First-principles data

According to r2SCAN, Se on As's site at the Ga core of the 30° Shockley partial in GaAs (gallium(III) arsenide) (No. 216) (Burgers vector 1/6⟨112⟩, line along ⟨110⟩, glide plane (111), core structure: glide set, with its core atoms paired along the line, one defect per 16.0 Å of line) has a Se nearest-neighbour distance at the dislocation core (q = +1) of 2.51 angstrom, a Loewdin partial charge of the selenium atom at the dislocation core, for overall defect charge +1 of 0.02 e, a distance of the lowest-energy site from the dislocation core centre, charge state +1 of 3.1 angstrom and an excess Voronoi volume, in the undecorated dislocation core, of the lowest-energy site for defect charge +1 of -0.4 %.
At the r2SCAN level, Se on N's site at the threading mixed (a+c) dislocation in GaN (gallium(III) nitride) (No. 186) (b = (1/3)⟨11-23⟩, u = [0001], gliding on (1-100), lowest-energy core of those found, linear defect density 1/(10.4 Å)) shows a Se nearest-neighbour distance at the dislocation core (q = +1) of 2.40 angstrom, a Loewdin partial charge of the selenium atom at the dislocation core, for overall defect charge +1 of -0.03 e, a distance of the lowest-energy site from the dislocation core centre, charge state +1 of 3.8 angstrom and an excess Voronoi volume, in the undecorated dislocation core, of the lowest-energy site for defect charge +1 of 15.9 %.